First-principles data

Formula; Space group; System; Method; Result
SbAsP2; No. 8; at 300 kelvin; r2SCAN+rVV10; "median mean free path of heat-carrying phonons 61 nm; median heat-carrier speed 2.2 km/s; κ-weighted median phonon relaxation time 24 ps"
BiSr4O6; No. 167; -; DFT (r2SCAN); "average phonon frequency of the Sr atoms 130 1/cm; average phonon frequency of the Bi atoms 135 1/cm; average phonon frequency of the O atoms 283 1/cm"